First-principles data

With r2SCAN+rVV10, we obtain for C8H30N4O12P4 in P-1 an energy spacing of the two uppermost valence bands of 0.12 eV. Calculations on YPt8P2 in C2/m with r2SCAN meta-GGA yield a modulus of rigidity of 53.8 GPa, a modulus of elasticity in tension of 148 GPa, a Poisson's ratio ν of 0.37, a mass density of 15.9 g/cm³, a bulk modulus of elasticity of 197 GPa and an elastic anisotropy (universal index) of 0.30.